Simulation summary

[r2SCAN] monoclinic InGaZnO4 (P2/m), Ga on the Zn site paired with an O interstitial, Ga and Zn ordered in rows, charge -1, on the O site with 2 Ga at 1.89 to 1.90 Å and 2 Zn at 1.99 to 2.34 Å, atom: O with 2 Ga at 1.79 to 1.82 Å and 1 Zn at 1.99 Å, part of the defect: Bader charge of O (ground state) = -1.29 e
[r²SCAN on r²SCAN+rVV10 geometries] gaseous tetracarbonylnickel (Ni(CO)4), O atom (bonded to C; one of 4 alike), free molecule: Bader charge of O (ground state) = -1.14 e, Bader charge of O (with the core hole, counting its charge) = -0.66 e
[r2SCAN] low quartz (SiO2), Sn dopant on a Si site, q = 0: Bader charge of O (mean over 4 atoms 1.9 Å from the defect's centre) = -1.43 e, Bader charge of Si (mean over 4 atoms 3.2 Å from the defect's centre) = 3.22 e, Bader charge of O (mean over 6 atoms 3.5 Å from the defect's centre) = -1.62 e, Bader charge of O (one atom 4.0 Å from the defect's centre) = -1.61 e
[RPBE] hexagonal Co (P63/mmc), O hopping between interstitial positions, FM, at the highest saddle point for 3D diffusion, O coordinated by 4 Co: Bader charge of O = -1.00 e, Bader volume of O = 7.9 Å³, magnetic moment of O = 0.15 μB, change in total magnetic moment from the perfect crystal = -0.1 μB
[r²SCAN on r²SCAN+rVV10 geometries] bare α-Al2O3(0001), O atom (in C5HF6O2; bonded to C, and to Al of the surface; one of 2 alike) of reacted hexafluoroacetylacetone (enol) (split into C5HF6O2 (on Al) and H (on O)), coverage 0.73 per nm² (remark: other products may be lower): Bader charge of O (ground state) = -1.31 e
[r²SCAN on r²SCAN+rVV10 geometries] hydroxyl-covered hexagonal La2O3(0001) bearing 10.0 OH groups per square nanometer, O atom (in ClMoO2; bonded to Mo) of the adsorbed product of the step O-H* + MoO2Cl2 → O-MoO2Cl* + HCl, coverage 0.83 × 10¹⁴ cm⁻² (remark: one of several forms of this termination; the surface is metastable, as it has a lower form; the product may have lower forms): Bader charge of O (ground state) = -0.85 e
[r²SCAN on r²SCAN+rVV10 geometries] 0.5 ML O(3-fold hollow)/Mo(110)-(2×1), O atom (in C5O5W; bonded to C, and to Mo of the surface) of reacted W(CO)6 (split into C5O5W (on Mo and O) and CO (on Mo)), coverage 0.89 × 10¹⁴ cm⁻² (remark: other products may be lower): Bader charge of O (ground state) = -1.19 e, Bader charge of O (with the core hole, counting its charge) = -0.76 e, adsorbate's gain of Bader electrons with the core hole (which overstates the charge transfer) = 0.71
[r2SCAN] wurtzite ZnO (P63mc), Mg dopant on a Zn site paired with H at an interstitial site, q = +1: Bader charge of O (mean over 2 atoms 3.5 Å from the defect's centre) = -1.27 e, Bader charge of O (mean over 2 atoms 4.0 Å from the defect's centre) = -1.27 e, Bader charge of Zn (mean over 2 atoms 4.2 Å from the defect's centre) = 1.27 e, Bader charge of Zn (one atom 4.8 Å from the defect's centre) = 1.26 e, Bader charge of O (one atom 5.1 Å from the defect's centre) = -1.30 e, Bader charge of Zn (mean over 2 atoms 5.3 Å from the defect's centre) = 1.26 e
[r2SCAN] monoclinic HfO2 (P21/c), F at an interstitial site paired with H at an interstitial site, charge 0, atom: O with 1 H at 0.97 Å, 3 Hf at 2.19 to 2.35 Å, 1 F at 2.24 Å and 2 O at 2.50 to 2.68 Å, 1.0 Å from the defect: Bader charge of O (ground state) = -1.34 e, change in the Bader charge of O (from the perfect crystal) = -0.05 e
[r2SCAN] monoclinic Ga2O3, N at an interstitial site, q = +3 (remark: metastable, as the same atoms form a lower defect): Bader charge of O (mean over 3 atoms 1.4 Å from the defect's centre) = -0.83 e, Bader charge of Ga (mean over 2 atoms 2.3 Å from the defect's centre) = 1.93 e, Bader charge of O (one atom 2.6 Å from the defect's centre) = -1.27 e, Bader charge of Ga (one atom 2.7 Å from the defect's centre) = 1.99 e, Bader charge of O (mean over 2 atoms 2.7 Å from the defect's centre) = -1.29 e, Bader charge of Ga (one atom 2.8 Å from the defect's centre) = 1.91 e
[r²SCAN on r²SCAN+rVV10 geometries] Ru(0001), with a quarter layer of O in hcp hollows (2×2), O atom (bonded to C, and to Ru of the surface) of intact adsorbed benzaldehyde, coverage 0.99 per nm² (remark: a bond of the surface opens): Bader charge of O (ground state) = -1.09 e, Bader charge of O (with the core hole, counting its charge) = -0.70 e, adsorbate's gain of Bader electrons with the core hole (which overstates the charge transfer) = 0.74
[r2SCAN] monoclinic ZrO2, Cl dopant on an O site paired with F at an interstitial site, q = 0, 3-fold coordinated O site, host O–Zr bond lengths 2.05–2.16 Å: Bader charge of O (one atom 3.0 Å from the defect's centre) = -1.30 e, Bader charge of O (one atom 3.1 Å from the defect's centre, the lower in value of 2 sorts there) = -1.35 e, Bader charge of O (one atom 3.1 Å from the defect's centre, the higher in value of 2 sorts there) = -1.26 e, Bader charge of O (one atom 3.3 Å from the defect's centre) = -1.29 e, Bader charge of Zr (one atom 3.6 Å from the defect's centre) = 2.68 e, Bader charge of Zr (one atom 3.7 Å from the defect's centre) = 2.65 e